When a 10-µm-thick 3C-GaN drift layer with a doping concentration of 2 × 10¹⁶ cm⁻³ is calculated with PBEsol, the mixing energy relative to the binary end members is 6.5 meV atom⁻¹. When 7 µm of 4H-SiC, doped to 1e16 cm⁻³ is calculated with PBEsol, the mixing energy relative to the binary end members is 0.0 meV atom⁻¹.